With r2SCAN, we obtain for Zn3SeTe2 (Cc) a reciprocal of the direction-averaged inverse hole effective mass of 0.246 m_0.
Calculations on LaFeSi (P4/nmm, no. 129) ((100)-plane biaxial strain: -1.5%) with r2SCAN+SOC yield a mean atomic volume of 19.6 Å³/atom.
Calculations on Bi2LaInO6 (R3) with r2SCAN+rVV10 yield a median photon energy hν for optical transitions of 6.651 eV.
Calculations on HgMgTe₂ (P3m1, no. 156) with PET-OMat-S (machine-learned potential) yield a minimum optical phonon frequency ω_min at the Γ point (imaginary modes negative) of 28.09 cm^-1.
Calculations on V₃Nb₃Ge₂Si (P6̄2m, no. 189) (spin polarisation off) with OFR2 (remark: doubtful: it includes the strain energy of another functional's geometry) yield an energy relative to the ferromagnetically initialized configuration of 101.7 meV per V atom.
Calculations on YRh2P2 (P4/nmm) (-2% uniaxial strain along [001]) with r2SCAN yield a mean atomic volume of 15.8 Å³/atom.
With PBEsol, we obtain for In₃AlP₃As (P3m1, no. 156) a formation energy per atom of -0.26 eV/atom.
With HSEsol, we obtain for MnHg₃Se₄ (P4̄3m, no. 215) ((111)-plane biaxial strain: +0.5%) a max. atomic spin moment ms of 4.434 Bohr magnetons.